Calculated properties

| formula | system | method | remark | result |
|---|---|---|---|---|
| thermal ALD of NiSi on Ni/Si-terminated NiSi(010) (axes b < a < c) from Ni(CH2CHCH2)Cp, then SiH4, then H2 | doses: 10 Pa for 2 s then 100 Pa for 10 s then 100 Pa for 10 s, with 5 s purges | a mean-field microkinetic model on rev-vdW-DF2 (worse than guessing on published processes) | this model missed its lab check; growth from the precursor alone may be false; the precursor already loosens a ligand as it lands; the model has no sink for the precursor's carbon, so any that stays limits growth; saturation is unsure, as dense layers rebuild the surface; self-limited growth, off the film's composition, with solid SiC favoured; not yet steady | net growth per cycle (GPC) of Ni at 100 °C 2.2 atoms/nm²; net growth per cycle (GPC) of Si at 100 °C 4.4 atoms/nm² |
| thermal Ni(EtCp)2/O2 ALD of Ni on Ni(111) | doses: 10 Pa for 2 s then 100 Pa for 10 s, with 5 s purges | a mean-field microkinetic model on RPBE//rev-vdW-DF2 (worse than guessing on published processes) | this model missed its lab check; the growth of metal is probably false, as such processes give oxides; the model has no sink for the precursor's carbon, so any that stays limits growth; saturation is unsure, as dense layers rebuild the surface; no growth of Ni; that may be false, as this functional puts deposition too far uphill | net growth per cycle (GPC) of Ni at 300 °C 0.00 atoms/nm²; net growth per cycle (GPC) of Ni at 400 °C 0.00 atoms/nm² |